compound	case	functional	remark	onset of the O K-edge absorption (where the cross-section reaches 0.25 Mb) [eV]	centroid of the O K-edge absorption (over 528 to 548 eV) [eV]	peak energy of the O K-edge absorption (1st of 4 peaks) [eV]	peak energy of the O K-edge absorption (2nd of 4 peaks) [eV]	peak energy of the O K-edge absorption (3rd of 4 peaks) [eV]	peak energy of the O K-edge absorption (4th of 4 peaks) [eV]
a-InGaZnO₄ at a low density of 4.75 g/cm³	O atom (neighbours Ga at 1.83 Å (which has 4 O), Ga at 1.93 Å (5 O), Ga at 1.99 Å (5 O); 2.71 Å from the defect) at an O vacancy (charge +2; the missing O was bonded to 1 In and 2 Ga; nearest metals In at 2.0 Å, Ga at 2.7 Å, Ga at 3.0 Å, Ga at 3.2 Å and Ga at 3.7 Å), broadened by 1 eV, energy scale aligned to the experimental peak of ZnO	LAK with a full core hole on r²SCAN geometries	such values missed their lab check; a learned potential made the glass; includes a lasting rearrangement of the glass	532.08	538.86	534.9	537.0	540.4	546.0